First-principles data

crystal  space group  functional  magnetic moment per atom [μB/atom]
ScCoF₅  #15  r²SCAN+U  0.00
Ti₂CuBa₃O₈  #12  r²SCAN+U  0.07